Calculations on decomposition of AlH$_3$(N(CH$_3$)$_3$)* into AlH$_2$(N(CH$_3$)$_3$)* and H* on Mo(110) with a preadsorbed I layer of 5.3 nm⁻² (periodic surface cell of 1.12 square nanometres) with optB88-vdW//rev-vdW-DF2 (remark: the same calculation in rev-vdW-DF2 missed its lab check on clean surfaces' barriers; it may split as it lands) yield an activation barrier from the adsorbed reactant of 0.29 eV.

Calculations on the ring-opening step cyclo[CCHCHCHCH]* → CHCHCHCCH* on the Al-terminated NiAl(100) surface with RPBE//rev-vdW-DF2 yield an activation barrier from the adsorbed reactant of 1.52 eV.

Calculations on the reaction AlH3* → AlH2* + H* on Al/Cu-terminated θ-CuAl2(101) with RPBE//rev-vdW-DF2 yield an activation barrier from the adsorbed reactant of 0.23 eV and an energy of the transition state relative to the gas-phase reactant of -0.95 eV.

With r2SCAN+rVV10//rev-vdW-DF2, we obtain for the reaction CH3C(CH)O* → CH3CCH* + O* on Ir(100) (remark: the same calculation in rev-vdW-DF2 missed its lab check) an activation barrier from the adsorbed reactant of 1.01 eV.